K2PbBe2F8 (R-3m), (0001) surface by band alignment (HSE06, as a correction to r²SCAN+rVV10) (remark: the crystal distorts in a learned potential) => HSE06 min(CBO, VBO) vs. GaAs 1.47 eV, VBO for holes coming from GaAs (HSE06, most stable face) 1.47 eV, conduction-band discontinuity with respect to GaAs (HSE06 hybrid functional, lowest-energy surface) 4.20 eV